Calculated properties

A surface O atom (bonded to O and 3 Hf; 2.2 Å below the adsorbate-free surface's top heavy atom) beside reacted F2 (split into 2 × F (on Hf)) on hydroxylated monoclinic HfO2(001), with 7.6 bridging OH per nm² (coverage 0.95 per nm²) was studied in r2SCAN ΔSCF on r2SCAN+rVV10 geometries (remark: its lab check passed, but had no case like this; other products may be lower; less sure, as electrons probably drifted into a level that the hole pulls down), where its core-level O 1s binding energy (from the vacuum level of the adsorbate-free surface, calibrated to one measured line) equals 537.48 eV, its core-level O 1s binding-energy shift (relative to the substrate's own line) equals 2.18 eV and its final-state (screening) part of the O 1s shift (relative to the substrate's own line) equals 0.07 eV. An O atom (in C7H9O3Ru; bonded to 2 O) of the adsorbed product of the step O-Ru(EtCp)* + O3 → O-Ru(EtCpO3)* (earlier: Ru(EtCp)(dmpd) binds at O-H and loses dmpd as Hdmpd; dmpd = 2,4-dimethylpentadienyl) on low-cristobalite SiO2 (101) facet terminated by single silanols at 4.9/nm² (0.61 nm⁻² coverage) was studied in r2SCAN ΔSCF on r2SCAN+rVV10 geometries (remark: its lab check passed, but had no case like this; the product may have lower forms; less sure, as electrons probably drifted into a level that the hole pulls down), where its core-level O 1s binding energy (from the vacuum level of the adsorbate-free surface, calibrated to one measured line) equals 540.17 eV, its core-level O 1s binding-energy shift (relative to the substrate's own line) equals 2.20 eV and its final-state (screening) part of the O 1s shift (relative to the substrate's own line) equals -0.65 eV. Within r2SCAN ΔSCF on r2SCAN+rVV10 geometries, a surface O atom (bonded to 4 Al; level with the adsorbate-free surface's top heavy atom) beside reacted WCl6 (split into Cl5OW (with O from the slab, on Al) and Cl (on Al)) on clean α-Al2O3(0001) (0.73 nm⁻² coverage) (remark: its lab check passed, but had no case like this; other products may be lower) is found to have a core-level O 1s binding energy (from the vacuum level of the adsorbate-free surface, calibrated to one measured line) of 536.63 eV, a core-level O 1s binding-energy shift (relative to the substrate's own line) of 1.29 eV, an initial-state part of the O 1s shift (relative to the substrate's own line) of 0.99 eV and a final-state (screening) part of the O 1s shift (relative to the substrate's own line) of 0.30 eV. Within PBEsol ΔSCF on r2SCAN+rVV10 geometries, a surface O atom (bonded to 2 Zr, and to Al of the adsorbate; level with the adsorbate-free surface's top heavy atom) beside intact adsorbed AlCl3 on bare (-111) surface of monoclinic ZrO2 (0.75 nm⁻² coverage) (remark: its lab check passed, but had no case like this; at best metastable, as a reacted form is lower) is found to have a core-level O 1s binding energy (from the vacuum level of the adsorbate-free surface, calibrated to one measured line) of 535.44 eV and a core-level O 1s binding-energy shift (relative to the substrate's own line) of 0.10 eV.